DFT results

detailed balance with unit sticking on rev-vdW-DF2 run on WOCl₄(ads) on W(110) (remark: this method missed its lab check on binding energies; some starts fell apart, so it may be short-lived) finished: common logarithm of the desorption rate coefficient k_des in s⁻¹ at 200 °C = -31.9, common logarithm of the desorption rate coefficient k_des in s⁻¹ at 300 °C = -23.3, common logarithm of the desorption rate coefficient k_des in s⁻¹ at 400 °C = -17.2
HSE06 run on sapphire (alumina), point defect Sn_Al, charge 0, spin 1/2, about C3 symmetry, nucleus: Al with 6 O at 1.85 to 2.01 Å, 4.94 Å from the atom with the most spin, mean of 3 alike (remark: this charge is never the stable one) finished: e²qQ/h of ²⁷Al = 2.68 MHz, electric field gradient asymmetry parameter = 0.42, net spin within the atom's Voronoi cell = 0.001 electrons
PBEsol on rescaled r2SCAN geometries run on hexagonal molybdenum phosphide (space group P6̄m2, No. 187), unsupported nanowire of diameter 0.58 nm with its axis along [21̄1̄0], made, periodic Mo₃P₃ cell of 6 atoms, current parallel to the wire, at 300 K (remark: not checked against measurements; functionals differ widely on its moments; its moments gain little, and may vanish with more k-points) finished: ballistic conductance G_b with E_F shifted by -0.2 eV = 2.23 G₀, ballistic conductance G_b with E_F shifted by -0.1 eV = 2.95 G₀, ballistic conductance G_b with E_F shifted by +0.1 eV = 3.21 G₀, ballistic conductance G_b with E_F shifted by +0.2 eV = 1.20 G₀
r²SCAN run on polar orthorhombic (Pca21) ZrO2 with Ge on 6.25% of the cation sites, (001) film at 0% biaxial strain, one quasi-random Zr30Ge2O64 cell, uniform polarization reversal through the tetragonal structure (remark: not checked against measurements) finished: energy barrier for polarization reversal = 20.0 meV per formula unit, energy difference between the reversed and initial states at fixed dopant positions = 10.4 meV per formula unit, P_sp (half the switching charge along c) = 40.6 μC/cm²